DFT results

In the lab, InP (F-43m) shows an electron affinity of 4.4 eV (300 K). According to PBE+D3, the wurtzite indium phosphide(10-10) surface (7.1 Å thick layer) has a CBM depth below vacuum of 3.78 eV.

According to HSE06@PBE, the zincblende hafnium carbide(1 1 0) surface (7.1 Å thick layer) has a CBM depth below vacuum of 2.70 eV.

At the RPBE level, the chalcopyrite zinc silicon arsenide(1 1 0) surface (#122) (7.9 Å thick layer) shows a CBM depth below vacuum of 4.40 eV.

According to r²SCAN+rVV10, the MgO2Zn(0 1 0) surface (#26) (5.6 Å thick layer) has a CBM depth below vacuum of 2.95 eV.